DFT results

Crystal	Space group	Method	Formation energy referenced to the Pnma phases of MgB4 and CaB4 [meV/atom]
CaMgB8	No. 31	r²SCAN	22.61